DFT results

Crystal  Case  Theory  Remark  Result
reaction of the HF₂⁻ anion with SiF₃–OSi(OH)₃ (model compound for SiO₂) that cleaves the Si–O linkage in water  4 additional explicit H₂O, etchant at 1 mol L⁻¹, associative reaction path  ωB97M-V/C-PCM//B3LYP-D4  this method missed its lab check  Gibbs energy barrier at 25 °C (largest rise from the reactants or any minimum reached first) 25.1 kJ/mol; log10 of the Eyring rate per bond in s⁻¹ (25 °C, 1 mol/L of etchant) 8.4
the aqueous oxidation of the Si-Si bond of Si(OH)-Si at a corner of a ten-atom cage cut from silicon and capped with H, as on a (111) face (a cluster model of silicon) by peracetic acid with HF  3 further explicit waters, etchant at 1 mol/L, its parts already together, multistep oxidation  PBE0-D3(BJ)/SMD//B3LYP-D4  this method missed its lab check  Gibbs energy barrier at 25 °C (largest rise from the reactants or any minimum reached first) 76.9 kJ/mol; log10 of the Eyring rate per bond in s⁻¹ (25 °C, 1 mol/L of preassociated etchant) -0.7
the aqueous cleavage of the Zn-O bond of Zn(OH)(H2O)2-OZn(OH)(H2O)2 (a cluster model of an oxide of In, Ga, Zn or Sn, such as IGZO or ITO) by HF2⁻ with NH4⁺  3 further explicit waters, etchant at 1 mol/L, its parts already together, a path on which the metal first binds the new group  LC-ωPBE-D3(BJ)/SMD//B3LYP-D4  this method missed its lab check; the metal has fewer neighbors than in many solids, so may react far more easily than its film; the metal may hold too few waters; ωB97M-V's barriers on metals are below measured ones; forms with a further bridge, which can be much lower, were left out  Gibbs energy barrier at 25 °C (largest rise from the reactants or any minimum reached first, even off the path) 68.9 kJ/mol; log10 of the Eyring rate per bond in s⁻¹ (25 °C, 1 mol/L of preassociated etchant) 0.7
aqueous Si-Cl bond breaking on post-halogen-etch Si (Si(SiH₃)₃-Cl cluster) with H₃PO₄ as the attacking species  3 additional explicit H₂O, etchant at 1 mol L⁻¹, associative reaction path  r2SCAN-D4/SMD//B3LYP-D4  this method missed its lab check; rough, as its top isn't a saddle  Gibbs energy barrier at 25 °C (largest rise from the reactants or any minimum reached first) 48.6 kJ/mol; log10 of the Eyring rate per bond in s⁻¹ (25 °C, 1 mol/L of etchant) 4.3
the aqueous cleavage of the Ge-Ge bond of Ge(GeH3)2(OH)-GeH3 (a cluster model of germanium) by water (helped by H3PO4)  3 further explicit waters, etchant at 1 mol/L, direct path with no adduct  ωB97M-V/SMD//B3LYP-D4  this method missed its lab check; ωB97M-V's barriers for Ge and SiGe are far above those from measured etch rates  Gibbs energy barrier at 25 °C (largest rise from the reactants or any minimum reached first) 144.3 kJ/mol; log10 of the Eyring rate per bond in s⁻¹ (25 °C, 1 mol/L of etchant) -12.5; log10 of the second-order Eyring rate constant per bond in L mol⁻¹ s⁻¹ (25 °C, dilute limit) -12.5
aqueous reaction Si(NH₂)₂(OH)-NHSiH₃ + HF₂⁻ (Si–N scission, SiN_x cluster model)  associative path, 1 extra explicit water, 1 M etchant  ωB97M-V/C-PCM//B3LYP-D4  this method missed its lab check; probably overstates the barrier, as another protonated group would leave first; with so few waters the barrier may be far off; ωB97M-V's Si-N barriers are far below those from measured etch rates  Gibbs energy barrier at 25 °C (largest rise from the reactants or any minimum reached first) 75.0 kJ/mol; log10 of the Eyring rate per bond in s⁻¹ (25 °C, 1 mol/L of etchant) -0.3
the aqueous cleavage of the Ge-O bond of Ge(GeH3)3-OGeH3 (a cluster model of germanium's native oxide) by HCl  3 further explicit waters, etchant at 1 mol/L, its parts already together, associative path  ωB97M-V/C-PCM//B3LYP-D4  this method missed its lab check; rough, as its top isn't a saddle  Gibbs energy barrier at 25 °C (largest rise from the reactants or any minimum reached first) 31.3 kJ/mol; log10 of the Eyring rate per bond in s⁻¹ (25 °C, 1 mol/L of preassociated etchant) 7.3
wet-etch reaction in which aqueous HF₂⁻ breaks the Ge-Ge bond of germanium modeled as a Ge(OH)F₂-GeH₃ cluster  3 additional explicit H₂O, etchant at 1 mol L⁻¹, associative reaction path  ωB97M-V/SMD//B3LYP-D4  this method missed its lab check; B3LYP-D4 and ωB97M-V disagree, so the saddle may be misplaced; ωB97M-V's barriers for Ge and SiGe are far above those from measured etch rates  Gibbs energy barrier at 25 °C (largest rise from the reactants or any minimum reached first) 134.3 kJ/mol; log10 of the Eyring rate per bond in s⁻¹ (25 °C, 1 mol/L of etchant) -10.7; log10 of the second-order Eyring rate constant per bond in L mol⁻¹ s⁻¹ (25 °C, dilute limit) -10.7
the aqueous oxidation of the Si-P bond of Si(OH)3-PH2 (a cluster model of phosphorus-doped silicon) by H2O2  3 further explicit waters, etchant at 1 mol/L, a second alternative to the lowest path found, multistep oxidation  ωB97M-V/C-PCM//B3LYP-D4  this method missed its lab check; probably too high, as this functional overestimates saddles with a long O-O bond  Gibbs energy barrier at 25 °C (largest rise from the reactants or any minimum reached first) 117.4 kJ/mol
reaction of the OH⁻ anion with SiF₃–N(CH₃)SiH₃ (model compound for SiCN) that cleaves the Si–N linkage in water  3 additional explicit H₂O, etchant at 1 mol L⁻¹, associative reaction path  LC-ωPBE-D3(BJ)/SMD//B3LYP-D4  this method missed its lab check; ωB97M-V's Si-N barriers are far below those from measured etch rates  Gibbs energy barrier at 25 °C (largest rise from the reactants or any minimum reached first) 43.1 kJ/mol; log10 of the Eyring rate per bond in s⁻¹ (25 °C, 1 mol/L of etchant) 5.2
the aqueous cleavage of the In-O bond of In(OH)2(H2O)-OIn(OH)2(H2O) (a cluster model of In2O3) by HF2⁻  3 further explicit waters, etchant at 1 mol/L, a path on which the metal first binds the new group  LC-ωPBE-D3(BJ)/SMD//B3LYP-D4  this method missed its lab check; the metal has fewer neighbors than in many solids, so may react far more easily than its film; the metal may hold too few waters; ωB97M-V's barriers on metals are below measured ones; forms with a further bridge, which can be much lower, were left out  Gibbs energy barrier at 25 °C (largest rise from the reactants or any minimum reached first) 35.4 kJ/mol; log10 of the Eyring rate per bond in s⁻¹ (25 °C, 1 mol/L of etchant) 6.6
hydrolytic cleavage of the tungsten–oxygen bond of the WO₃ model compound WO₂(OH)-OWO₂OH by H₃O⁺ in aqueous acid  no further explicit waters, etchant at 1 mol/L, hydrolysis  PBE0-D3(BJ)/SMD//B3LYP-D4  this method missed its lab check; rough, as its top isn't a saddle; the metal has fewer neighbors than in many solids, so may react far more easily than its film; the metal may hold too few waters; with so few waters the barrier may be far off; ωB97M-V's barriers on metals are below measured ones; forms with a further bridge, which can be much lower, were left out  Gibbs energy barrier at 25 °C (largest rise from the reactants or any minimum reached first) 37.2 kJ/mol; log10 of the Eyring rate per bond in s⁻¹ (25 °C, 1 mol/L of etchant) 6.3
aqueous Si–N bond cleavage in Si(NH₂)₂(OH)-N(SiH₃)₂ (Si3N4 cluster model) by H2O with the assistance of NH₃  3 extra explicit H2O, [etchant] = 1 M, associative alternative to the lowest pathway found  r2SCAN-D4/SMD//B3LYP-D4  this method missed its lab check; ωB97M-V's Si-N barriers are far below those from measured etch rates  Gibbs energy barrier at 25 °C (largest rise from the reactants or any minimum reached first) 80.2 kJ/mol
reaction of the OH⁻ anion with SiF₃–OSi(OH)₃ (model compound for SiO₂) that cleaves the Si–O linkage in water  1 further explicit water, etchant at 1 mol/L, a second alternative to the lowest path found, associative path  ωB97M-V/C-PCM//B3LYP-D4  this method missed its lab check; with so few waters the barrier may be far off  Gibbs energy barrier at 25 °C (largest rise from the reactants or any minimum reached first) 107.6 kJ/mol
the aqueous cleavage of the Si-N bond of SiF2-NH in the ring SiF2NH(SiH2NH)3 (a cluster model of silicon nitride) by F⁻  3 further explicit waters, etchant at 1 mol/L, associative path  ωB97M-V/SMD//B3LYP-D4  this method missed its lab check; ωB97M-V's Si-N barriers are far below those from measured etch rates  Gibbs energy barrier at 25 °C (largest rise from the reactants or any minimum reached first, even off the path) 64.3 kJ/mol; log10 of the Eyring rate per bond in s⁻¹ (25 °C, 1 mol/L of etchant) 1.5; log10 of the second-order Eyring rate constant per bond in L mol⁻¹ s⁻¹ (25 °C, dilute limit) 3.7
the aqueous cleavage of the Si-O bond of SiF3-OAl(OH)2(H2O) (a cluster model of a silicate of Al) by HF with H3O⁺  3 further explicit waters, etchant at 1 mol/L, its parts already together, associative path  ωB97M-V/SMD//B3LYP-D4  this method missed its lab check; the metal has fewer neighbors than in many solids, so may react far more easily than its film; the metal may hold too few waters; forms with a further bridge, which can be much lower, were left out  Gibbs energy barrier at 25 °C (largest rise from the reactants or any minimum reached first) 46.6 kJ/mol; log10 of the Eyring rate per bond in s⁻¹ (25 °C, 1 mol/L of preassociated etchant) 4.6
aqueous cleavage of the Si-O bond of Si(NH2)(OH)2-OSiH3 (a cluster model of silicon oxynitride) by HO2⁻ (keeping its O-O bond)  3 additional explicit H₂O, etchant at 1 mol L⁻¹, associative reaction path  LC-ωPBE-D3(BJ)/SMD//B3LYP-D4  this method missed its lab check  Gibbs energy barrier at 25 °C (largest rise from the reactants or any minimum reached first) 45.4 kJ/mol; log10 of the Eyring rate per bond in s⁻¹ (25 °C, 1 mol/L of etchant) 4.8
aqueous-phase water attack that cleaves the Si-C bond of a low-k carbon-doped oxide model (the SiF₃-CH₃ cluster)  pure water, 6 explicit water molecules added, via the associative pathway  PBE0-D3(BJ)/SMD//B3LYP-D4  this method missed its lab check  Gibbs energy barrier at 25 °C (largest rise from the reactants or any minimum reached first) 137.8 kJ/mol; log10 of the Eyring rate per bond in s⁻¹ (25 °C, in pure water) -11.3
aqueous oxidation of the Si-Si bond of Si(OH)3-SiH2CH3 (a cluster model of carbon-doped silicon) by H2O2  3 extra explicit H2O, [etchant] = 1 M, multistep oxidation, not the lowest path found  ωB97M-V/SMD//B3LYP-D4  this method missed its lab check  Gibbs energy barrier at 25 °C (largest rise from the reactants or any minimum reached first) 109.3 kJ/mol
Al-As bond breaking by HCl(aq) in AlAs modeled as an AlCl₂(H₂O)-AsH₂ cluster  3 additional explicit water molecules, 1 M preassociated etchant, direct pathway without an adduct, not the lowest pathway found  ωB97M-V/C-PCM//B3LYP-D4  this method missed its lab check; the metal has fewer neighbors than in many solids, so may react far more easily than its film; the metal may hold too few waters; ωB97M-V's barriers on metals are below measured ones  Gibbs energy barrier at 25 °C (largest rise from the reactants or any minimum reached first) 60.2 kJ/mol
aqueous cleavage of the Si-Si bond of SiH(OSiH3)2-SiH3 (a cluster model of silicon's native oxide) by OH⁻ with N(CH3)4⁺  microsolvated by 3 additional H2O, c(preassociated etchant) = 1 mol/L, associative path  PBE0-D3(BJ)/SMD//B3LYP-D4  this method missed its lab check  Gibbs energy barrier at 25 °C (largest rise from the reactants or any minimum reached first) 32.0 kJ/mol; log10 of the Eyring rate per bond in s⁻¹ (25 °C, 1 mol/L of preassociated etchant) 7.2
splitting of Si(CH₃)(OH)₂-NHSiH₃ (model cluster for SiCN) at its Si–N bond by the HF₂⁻ anion together with the NH₄⁺ cation in aqueous medium  microsolvated by 3 additional H2O, c(preassociated etchant) = 1 mol/L, associative path  ωB97M-V/SMD//B3LYP-D4  this method missed its lab check; ωB97M-V's Si-N barriers are far below those from measured etch rates  Gibbs energy barrier at 25 °C (largest rise from the reactants or any minimum reached first) 61.2 kJ/mol; log10 of the Eyring rate per bond in s⁻¹ (25 °C, 1 mol/L of preassociated etchant) 2.1
aqueous reaction SiF₃-NHSiH₃ + OH⁻ (Si–N scission, SiN_x cluster model)  1 M etchant plus 6 more explicit water molecules, associative channel, second alternative to the lowest channel identified  LC-ωPBE-D3(BJ)/SMD//B3LYP-D4  this method missed its lab check; ωB97M-V's Si-N barriers are far below those from measured etch rates  Gibbs energy barrier at 25 °C (largest rise from the reactants or any minimum reached first) 58.8 kJ/mol
Ge–N bond-breaking step in wet etching of surface-oxidized germanium nitride by aqueous H₂O₂ (GeF₃-NHGe(OH)₃ cluster, no O–O scission)  3 additional explicit H₂O, etchant at 1 mol L⁻¹, associative reaction path  PBE0-D3(BJ)/SMD//B3LYP-D4  this method missed its lab check; rough, as its top isn't a saddle  Gibbs energy barrier at 25 °C (largest rise from the reactants or any minimum reached first, even off the path) 51.9 kJ/mol; log10 of the Eyring rate per bond in s⁻¹ (25 °C, 1 mol/L of etchant) 3.7